Calculated properties

Mg4Pd4Si3 (#15) | r2SCAN | occupation n_4d per Pd atom 9.4 | centroid of the occupied Pd 4d PDOS (E_F = 0) -4.20 eV | occupation n_3p per Si atom 3.5 | centroid of the occupied Si 3p PDOS (E_F = 0) -3.68 eV
Ti3P2S8 (#164) | r2SCAN+rVV10 | unscreened plasma frequency 1.10 eV | rms Fermi velocity ⟨v_F²⟩^(1/2) 2.02 ×10⁵ m/s | resistivity–mean free path product (ρλ) 91.0 ×10⁻¹⁶ Ω m² | minimum plasma frequency 1.08 eV | ħω_p (max) 1.12 eV | ρλ product along the best axis 83.0 ×10⁻¹⁶ Ω m²
strontium nickel tungstate (#12) | r2SCAN+U | average spin moment per Ni atom including induced moments 2 μB
Hg4TeSeS2 (I-42m) | r2SCAN+rVV10 | occupation n_4p per Se atom 5.0 | centroid of the occupied Se 4p PDOS (E_F = 0) -2.62 eV | occupation n_3p per S atom 5.0 | centroid of the occupied S 3p PDOS (E_F = 0) -2.98 eV
Rb3Co2F9 (#5) | r2SCAN+U shifted to the HSE06 gap | refractive index n (λ → ∞) 1.54 | ion-clamped dielectric constant 2.38 | real refractive index (589 nm) 1.57 | zero-frequency electronic birefringence Δn(0) 0.010 | birefringence value (Δn) at λ = 589 nm 0.011 | constringence 32
Ba5Sr2Ta3O15 (#79) | r2SCAN | average volume per atom 16 A^3/atom
CaYRh4Sn2 (#187) | r2SCAN | occupation n_4d per Y atom 1.9 | centroid of the occupied Y 4d PDOS (E_F = 0) -2.57 eV | occupation n_4d per Rh atom 8.6 | centroid of the occupied Rh 4d PDOS (E_F = 0) -2.10 eV | occupation n_5s per Sn atom 1.4 | centroid of the occupied Sn 5s PDOS (E_F = 0) -8.06 eV
AgAsO3 (#12) | r2SCAN | electron effective mass along the b axis 0.29 m_e | m_e* along c 0.29 m_e | m_e* (⊥ bc) 0.32 m_e